DFT results

HSEsol run on zinc-blende SiGe (F-43m, #216), (110) surface, 7.9 Å film, hydrogen-capped finished: ionization potential = 5.00 eV
LDA run on hexagonal Na6SiTe (P-6m2, #187), (11-20) surface, 10.6 Å film finished: ionization potential = 2.71 eV
LDA run on Bi2Sb2Se3Te3, neutral tellurium-on-selenium antisite (next to 3 Bi and 3 Sb) in a sheet, 20-atom cell (remark: doubtful) finished: ionization potential = 5.99 eV
GGA-PBE run on trigonal Mg3P2 (P-3m1, #164), (11-20) surface, 8.3 Å film finished: ionization potential = 4.34 eV